DFT results

Ga6P5As in P3m1 | DFT (PBEsol) (remark: doubtful) | static relative permittivity: 13
diantimony tetroxide in No. 136 | DFT (r2SCAN) (remark: doubtful) | energy difference ΔE with respect to the C2/c phase: 274.2 meV atom⁻¹
yttrium niobate in No. 115, at 4 GPa | DFT (r2SCAN) (remark: doubtful) | average electron effective mass: 0.68 m_e
MoW in No. 40, +1.6% biaxial strain in the (010) plane, other dimensions held | DFT (r2SCAN) | avg. NN distance rNN: 2.617 angstrom | distance from tungsten to the closest atom in its first coordination shell: 2.538 angstrom | maximum distance from W to its first-shell neighbors: 3.147 angstrom